Simulation summary

| Crystal | Case | Method | Remark | Result |
|---|---|---|---|---|
| dissociation of adsorbed CH$_2$OH into adsorbed CHOH and H on Rh(100) | - | optB88-vdW//rev-vdW-DF2 | not checked against measurements | reaction energy for separately adsorbed reactants and products -0.32 eV |
| reaction acac* → CH3CCHC(CH3)O* + O* on Al/Cu-terminated θ-CuAl2(101) | acac: acetylacetonate | rev-vdW-DF2 | not checked against measurements; the surface itself rearranges | reaction energy for separately adsorbed reactants and products -0.79 eV |
| Ir(100) surface reaction (MeCp)* → cyclo[C(CH$_2$)CHCHCHCH]* + H* | - | rev-vdW-DF2 | not checked against measurements | reaction energy for separately adsorbed reactants and products -0.45 eV |
| low-cristobalite SiO$_2$(101) carrying 4.9 single silanol (≡Si–OH) sites per nm² | etch step (*CH2)2(*O)SiF + CH3F(g) → (*CH2)2SiF2 + *OCH3 (CH3F breaking the Si-O back bond; CH2 in place of two of the site's O neighbours), lateral cell size: 1.63 nm² | HSE06-D3(BJ)//r²SCAN+rVV10 | not checked against measurements | ΔE (separated reactants → product) 0.60 eV |